| formula | symmetry | case | method | remark | formation energy [eV/atom] |
|---|---|---|---|---|---|
| Ti6ZnSn | P4/mmm | 2 + 2 superlattice | LDA | doubtful: it includes the strain energy of another functional's geometry | -0.21 |